Computed values

Formula	Space group	Theory	Lattice constant a [Å]	Lattice constant b [Å]	Lattice constant c [Å]
orthorhombic AgPtF4	#69	DFT-PBEsol	8.001	8.005	10.54